Calculated properties

- H-terminated Si$_{0.5}$Ge$_{0.5}$(100)-(2×1) (one H per dimer atom), reaction Ge-H* + HfCl4 → Ge-HfCl3* + HCl, 1.22 nm² periodic slab model: rev-vdW-DF2//r²SCAN+rVV10 (remark: not checked against measurements; one random arrangement of the alloy) reaction energy (from the separated reactants to the adsorbed products) 0.75 eV, reaction energy (from the separated reactants to the separated products) 1.09 eV, desorption energy of the gaseous product 0.34 eV
- inward diffusion of S at the Al(111) surface, 2.0 S atoms/nm², from its most stable site on the surface to that up to 2.15 Å deep: BEEF-vdW + harmonic transition-state theory on rescaled rev-vdW-DF2 geometries and vibrations (remark: not checked against measurements) log10 of the rate constant in s⁻¹ (200 °C) -13.3, log10 of the rate constant in s⁻¹ (300 °C) -8.7, log10 of the rate constant in s⁻¹ (400 °C) -5.5